compound, symmetry, method, result
Sc2Zn3, "I4/mmm, No. 139", r2SCAN, "current spin polarization (I_maj − I_min)/(I_maj + I_min) 0.00 %; smallest unscreened plasma frequency for any polarisation direction 2.79 eV; maximum directional plasma frequency ω_p,max 4.31 eV; resistivity–mean free path product 17.6 10⁻¹⁶ Ω m²; ρ_0λ along the optimal transport axis 14.9 10⁻¹⁶ Ω m²; ρ_0λ along the worst transport axis 27.5 10⁻¹⁶ Ω m²"
GeIn3Sr4, "Amm2, No. 38", r2SCAN, "current spin polarization (I_maj − I_min)/(I_maj + I_min) 0.00 %; smallest unscreened plasma frequency for any polarisation direction 0.28 eV; maximum directional plasma frequency ω_p,max 0.67 eV; resistivity–mean free path product 489.2 10⁻¹⁶ Ω m²; ρ_0λ along the optimal transport axis 326.3 10⁻¹⁶ Ω m²; ρ_0λ along the worst transport axis 921.8 10⁻¹⁶ Ω m²"
CuGaSr2, "Amm2, No. 38", r2SCAN, "current spin polarization (I_maj − I_min)/(I_maj + I_min) 0.00 %; smallest unscreened plasma frequency for any polarisation direction 1.74 eV; maximum directional plasma frequency ω_p,max 5.20 eV; resistivity–mean free path product 20.4 10⁻¹⁶ Ω m²; ρ_0λ along the optimal transport axis 10.2 10⁻¹⁶ Ω m²; ρ_0λ along the worst transport axis 63.4 10⁻¹⁶ Ω m²"
Bi3MgO7, "Pnma, No. 62", r2SCAN, "current spin polarization (I_maj − I_min)/(I_maj + I_min) 0.00 %; smallest unscreened plasma frequency for any polarisation direction 0.83 eV; maximum directional plasma frequency ω_p,max 2.56 eV; resistivity–mean free path product 36.4 10⁻¹⁶ Ω m²; ρ_0λ along the optimal transport axis 16.1 10⁻¹⁶ Ω m²; ρ_0λ along the worst transport axis 127.0 10⁻¹⁶ Ω m²"
Ca4O9Tl3, "C2/m, No. 12", r2SCAN, "current spin polarization (I_maj − I_min)/(I_maj + I_min) -99 %; smallest unscreened plasma frequency for any polarisation direction 0.47 eV; maximum directional plasma frequency ω_p,max 1.24 eV; resistivity–mean free path product 95.0 10⁻¹⁶ Ω m²; ρ_0λ along the optimal transport axis 45.2 10⁻¹⁶ Ω m²; ρ_0λ along the worst transport axis 269.4 10⁻¹⁶ Ω m²"
D019 Ir3W, -, r2SCAN, "current spin polarization (I_maj − I_min)/(I_maj + I_min) 0.00 %; smallest unscreened plasma frequency for any polarisation direction 4.84 eV; maximum directional plasma frequency ω_p,max 5.26 eV; resistivity–mean free path product 10.7 10⁻¹⁶ Ω m²; ρ_0λ along the optimal transport axis 9.4 10⁻¹⁶ Ω m²; ρ_0λ along the worst transport axis 11.4 10⁻¹⁶ Ω m²"
PuNi3-type Ir3Y, -, r2SCAN, "current spin polarization (I_maj − I_min)/(I_maj + I_min) 0.00 %; smallest unscreened plasma frequency for any polarisation direction 2.96 eV; maximum directional plasma frequency ω_p,max 3.35 eV; resistivity–mean free path product 14.8 10⁻¹⁶ Ω m²; ρ_0λ along the optimal transport axis 13.5 10⁻¹⁶ Ω m²; ρ_0λ along the worst transport axis 15.6 10⁻¹⁶ Ω m²"
CGaTi2 MAX phase, "P6_3/mmc, No. 194", r2SCAN, "current spin polarization (I_maj − I_min)/(I_maj + I_min) 0.00 %; smallest unscreened plasma frequency for any polarisation direction 1.96 eV; maximum directional plasma frequency ω_p,max 4.55 eV; resistivity–mean free path product 16.8 10⁻¹⁶ Ω m²; ρ_0λ along the optimal transport axis 12.6 10⁻¹⁶ Ω m²; ρ_0λ along the worst transport axis 52.2 10⁻¹⁶ Ω m²"
Pd5Te, "C2/m, No. 12", r²SCAN+rVV10, current spin polarization (I_maj − I_min)/(I_maj + I_min) 0.00 %; rms Fermi velocity 3.79 10⁵ m/s; smallest unscreened plasma frequency for any polarisation direction 2.94 eV; resistivity–mean free path product 16.5 10⁻¹⁶ Ω m²; ρ_0λ along the optimal transport axis 13.5 10⁻¹⁶ Ω m²; ρ_0λ along the worst transport axis 22.2 10⁻¹⁶ Ω m²
A15 Nb3Pt, -, r2SCAN, "current spin polarization (I_maj − I_min)/(I_maj + I_min) 0.00 %; smallest unscreened plasma frequency for any polarisation direction 2.72 eV; maximum directional plasma frequency ω_p,max 2.72 eV; resistivity–mean free path product 13.8 10⁻¹⁶ Ω m²; ρ_0λ along the optimal transport axis 13.8 10⁻¹⁶ Ω m²; ρ_0λ along the worst transport axis 13.8 10⁻¹⁶ Ω m²"
HfIr2, "I4_1/amd, No. 141", r²SCAN+rVV10, current spin polarization (I_maj − I_min)/(I_maj + I_min) 0.00 %; rms Fermi velocity 5.20 10⁵ m/s; smallest unscreened plasma frequency for any polarisation direction 2.85 eV; resistivity–mean free path product 11.4 10⁻¹⁶ Ω m²; ρ_0λ along the optimal transport axis 8.6 10⁻¹⁶ Ω m²; ρ_0λ along the worst transport axis 32.3 10⁻¹⁶ Ω m²
MoSc2, "P4/nmm, No. 129", r2SCAN, "current spin polarization (I_maj − I_min)/(I_maj + I_min) -8 %; smallest unscreened plasma frequency for any polarisation direction 1.90 eV; maximum directional plasma frequency ω_p,max 3.09 eV; resistivity–mean free path product 19.9 10⁻¹⁶ Ω m²; ρ_0λ along the optimal transport axis 16.2 10⁻¹⁶ Ω m²; ρ_0λ along the worst transport axis 36.0 10⁻¹⁶ Ω m²"
MgNSc3, "Pm-3m, No. 221", r2SCAN, "current spin polarization (I_maj − I_min)/(I_maj + I_min) 0.00 %; smallest unscreened plasma frequency for any polarisation direction 1.24 eV; maximum directional plasma frequency ω_p,max 1.24 eV; resistivity–mean free path product 43.8 10⁻¹⁶ Ω m²; ρ_0λ along the optimal transport axis 43.8 10⁻¹⁶ Ω m²; ρ_0λ along the worst transport axis 43.8 10⁻¹⁶ Ω m²"
ordered Hf0.5Zr0.5N, "R-3m, No. 166", r2SCAN, "current spin polarization (I_maj − I_min)/(I_maj + I_min) 0.00 %; smallest unscreened plasma frequency for any polarisation direction 7.16 eV; maximum directional plasma frequency ω_p,max 8.18 eV; resistivity–mean free path product 7.9 10⁻¹⁶ Ω m²; ρ_0λ along the optimal transport axis 7.4 10⁻¹⁶ Ω m²; ρ_0λ along the worst transport axis 9.0 10⁻¹⁶ Ω m²"
AuTa2, "Fmmm, No. 69", r2SCAN, "current spin polarization (I_maj − I_min)/(I_maj + I_min) 0.00 %; smallest unscreened plasma frequency for any polarisation direction 4.63 eV; maximum directional plasma frequency ω_p,max 6.40 eV; resistivity–mean free path product 9.9 10⁻¹⁶ Ω m²; ρ_0λ along the optimal transport axis 8.1 10⁻¹⁶ Ω m²; ρ_0λ along the worst transport axis 17.4 10⁻¹⁶ Ω m²"
LiSb4Te7, "P-3m1, No. 164", r²SCAN+rVV10, current spin polarization (I_maj − I_min)/(I_maj + I_min) 0.00 %; rms Fermi velocity 3.63 10⁵ m/s; smallest unscreened plasma frequency for any polarisation direction 1.00 eV; resistivity–mean free path product 65.9 10⁻¹⁶ Ω m²; ρ_0λ along the optimal transport axis 50.2 10⁻¹⁶ Ω m²; ρ_0λ along the worst transport axis 174.2 10⁻¹⁶ Ω m²